r²SCAN gives substitutional Mg on the Ga site at the P-core 30° Shockley partial in gallium monophosphide (F-43m, no. 216) (Burgers vector 1/6⟨112⟩, line along ⟨110⟩, glide plane (111), core structure: glide set, with its core atoms paired along the line, one defect per 15.4 Å of line) (remark: this method missed its lab check in Si; includes the potential of a charged line, which depends on the cell) a binding energy to the dislocation (positive if they attract, Fermi level 0.29 eV above the valence band) of 0.68 eV and a binding energy to the dislocation (positive if they attract, Fermi level 1 eV above the valence band) of 0.68 eV.

PBEsol on HSE06 geometries gives an O vacancy (charge +2; 1.1 Å into the amorphous In3GaZn2O8 from the interface; nearest its centre are O at 2.1 Å, Zn at 2.2 Å and In at 2.2 Å) in a stack of amorphous Al2O3 on amorphous In3GaZn2O8 (remark: atoms' shifts narrowly missed their lab check; one small model of the interface; includes a wider rearrangement of the stack) an initial-state Al 2p binding-energy shift caused by the defect (one atom 3.3 Å from the defect's centre, the lower in value of 2 sorts there) of 0.62 eV, an initial-state Al 2p binding-energy shift caused by the defect (one atom 3.3 Å from the defect's centre, the higher in value of 2 sorts there) of 0.71 eV, an initial-state Ga 2p binding-energy shift caused by the defect (one atom 3.4 Å from the defect's centre) of 0.33 eV, an initial-state O 1s binding-energy shift caused by the defect (one atom 3.4 Å from the defect's centre) of 0.71 eV and an initial-state O 1s binding-energy shift caused by the defect (one atom 3.5 Å from the defect's centre) of 0.75 eV.

r²SCAN predicts that an O atom (bonded to 3 Ga; 3.88 Å from the defect) at interstitial H (charge -1; as a hydroxyl; nearest metals Ga at 2.4 Å, In at 2.6 Å, Ga at 2.7 Å, Ga at 2.9 Å and Ga at 2.9 Å) in a-InGaO (In:Ga = 1:5) (remark: not checked against measurements; a learned potential made the glass; metals trap two of the electrons, and in HSE06 such forms are almost never as stable as charge +1; without the cell's charged background, about 0.2 eV higher per unit of positive charge; with the core hole its sign may differ) has an initial-state O 1s binding-energy shift (relative to its element's mean in the defect-free film) of 0.47 eV and an initial-state O 1s binding-energy shift (relative to the same atom without the defect) of 0.16 eV.

TASK predicts that an O vacancy near the interface of orthorhombic Hf0.5Zr0.5O2(100) on amorphous SiO2 (3.0 Å into the orthorhombic Hf0.5Zr0.5O2 from interface 1) (remark: one site in one model; shallow levels aren't counted; a nearby site is lower; a lower state of another sort isn't counted) has a stable charge with the Fermi level at the VBM of orthorhombic Hf0.5Zr0.5O2 of 2 e and a stable charge with the Fermi level at the CBM of orthorhombic Hf0.5Zr0.5O2 of -2 e.

LC-ωPBE-D3(BJ)/SMD//B3LYP-D4 predicts that the aqueous cleavage of the Si-N bond of SiCl(OH)2-NHSiH3 (a cluster model of nitride with leftover Cl) by H3PO4 with H3O⁺ (3 more waters included explicitly, 1 mol dm⁻³ etchant with its components already associated, proceeds associatively) (remark: this method missed its lab check; ωB97M-V's Si-N barriers are far below those from measured etch rates) has a Gibbs energy barrier at 25 °C (largest rise from the reactants or any minimum reached first) of 32.6 kJ/mol and a log10 of the Eyring rate per bond in s⁻¹ (25 °C, 1 mol/L of preassociated etchant) of 7.1.

PBEsol at r2SCAN's lattice gives As on Ga's site next to Be on Ga's site in zinc-blende GaAs (F-43m) (charge +1, Cs symmetry, local vibrational mode: the 3rd highest of 3) a harmonic wavenumber (64-site cell, one k-point) of 417 cm-1.

r2SCAN+rVV10 predicts that the reaction Si-O + CH3OH → Si-OCH3 + H-O of one molecule with one Si-O bond in phosphosilicate glass with one P to eight Si (modelled as Si32P4O74) (at one 1.63 Å bond picked for a low transition state and for a low product, with the attacked Si bonded to 4 O, and the leaving O to 2 Si at an angle of 126° to the bond) (remark: this method missed its lab check on reaction energies; the glass is a bond-switching model) has a reaction energy (from the free gas and the empty glass, negative if favourable) of -0.67 eV.

harmonic transition-state theory on rev-vdW-DF2 gives the reaction cyclo[CH(SiI2)CHCHCHCH]* → (Cp)* + SiI2* on Co/Si-terminated CoSi2(110) (remark: this method missed its lab check on barriers; an adsorbate has partly split; further bonds break past the saddle) a log10 of the backward rate constant in s⁻¹ (300 °C, per site at unit coverages) of 6.2.